First-principles data

Within r2SCAN meta-GGA, CoMo5Ti2 (space group Pmmm) (+3% uniaxial strain along [100], other dimensions held) is found to have an average DOS within approximately ±0.2 eV of the Fermi level of 0.721 states/eV per atom, a spin polarization ratio near the Fermi energy of 16.13 %, a maximum local spin moment of 1.581 μ_B, an energy difference ΔE with respect to the unstrained lattice of 14.34 meV/atom and a uniaxial tensile stress (negative in compression) of 9.885 GPa.
Within r²SCAN+SOC, Ag2Ge2U (space group I4/mmm) is found to have an average DOS within approximately ±0.2 eV of the Fermi level of 0.491 states/eV per atom, a maximum local spin moment of 2.520 μ_B and a max. abs. orbital moment on a single atom of 1.331 μ_B.
CoNi2Se4 (space group C2/m) (+1% biaxial strain in the (010) plane, other dimensions held) was studied in vdW-DF-cx, where its average DOS within approximately ±0.2 eV of the Fermi level equals 0.670 states/eV per atom.
Within DFT (PBEsol), Ag8HfZr (space group C2/m) (+3.6% uniaxial strain along [100], other dimensions held) is found to have an average DOS within approximately ±0.2 eV of the Fermi level of 0.437 states/eV per atom, an energy difference ΔE with respect to the unstrained lattice of 12.52 meV/atom and a uniaxial tensile stress (negative in compression) of 6.034 GPa.
Within DFT-LDA, AsCsLa (space group Imm2) is found to have an average DOS within approximately ±0.2 eV of the Fermi level of 0.792 states/eV per atom.
MnNi2Sc2 (space group Immm) was studied in DFT (PBEsol) (remark: not the ground state), where its average DOS within approximately ±0.2 eV of the Fermi level equals 1.036 states/eV per atom, its spin polarization ratio near the Fermi energy equals -10.54 % and its maximum local spin moment equals 2.811 μ_B.
Cr8Ta (space group I4/mmm) was studied in DFT (PBEsol), where its average DOS within approximately ±0.2 eV of the Fermi level equals 0.634 states/eV per atom.
AlHfPdPt (space group F-43m) was studied in HSE06 hybrid DFT, where its average DOS within approximately ±0.2 eV of the Fermi level equals 0.420 states/eV per atom and its ⟨v_F⟩ equals 6.074 10⁵ m/s.
GeTeU (space group I4/mmm) was studied in DFT (PBEsol), where its average DOS within approximately ±0.2 eV of the Fermi level equals 2.214 states/eV per atom, its spin polarization ratio near the Fermi energy equals 78.39 % and its maximum local spin moment equals 1.709 μ_B. Measurements on it find an ordered moment of 1.5 μB (GeTeU type, for U).
Within rVV10, Ti6RuCu (space group I4/mmm) (remark: doubtful: the average over energy may be far from the value at the Fermi level itself, and can even change the other way) is found to have an average DOS within approximately ±0.2 eV of the Fermi level of 1.012 states/eV per atom.
Within HSE06 hybrid DFT, Z-phase CrNNb (+1.6% biaxial strain in the (100) plane) is found to have an average DOS within approximately ±0.2 eV of the Fermi level of 0.269 states/eV per atom.
Within r²SCAN-L, LuSi2 (space group I4_1/amd) is found to have an average DOS within approximately ±0.2 eV of the Fermi level of 0.330 states/eV per atom.
Within r²SCAN-L, InAu2Sb (space group P4/mmm) is found to have an average DOS within approximately ±0.2 eV of the Fermi level of 0.406 states/eV per atom and a ⟨v_F⟩ of 10.34 10⁵ m/s.
F6TlW (space group R-3) was studied in DFT (PBEsol), where its average DOS within approximately ±0.2 eV of the Fermi level equals 1.978 states/eV per atom, its elastic tensor component C11 equals 1.74 GPa, its elastic tensor component C12 equals -0.81 GPa, its elastic tensor component C13 equals 0.84 GPa, its elastic tensor component C33 equals 3.74 GPa and its elastic tensor component C44 equals 0.29 GPa.
Fe2Ge2Y (space group I4/mmm) (+0.75% biaxial strain in the (001) plane) was studied in LDA (VWN), where its average DOS within approximately ±0.2 eV of the Fermi level equals 1.026 states/eV per atom, its spin polarization ratio near the Fermi energy equals -16.69 % and its maximum local spin moment equals 0.151 μ_B.
CrVZrN3 (space group P3m1) (+1.5% biaxial strain in the (0001) plane, other dimensions held) was studied in DFT (PBEsol), where its average DOS within approximately ±0.2 eV of the Fermi level equals 0.474 states/eV per atom, its spin polarization ratio near the Fermi energy equals -5.58 %, its maximum local spin moment equals 2.327 μ_B, its magnetocrystalline anisotropy per atom (positive favours an easy axis over an easy plane) equals 0.004 meV/atom, its magnetocrystalline anisotropy energy density (positive for an easy axis) equals 0.062 MJ/m³ and its m_L (most magnetic element) equals -0.025 μ_B.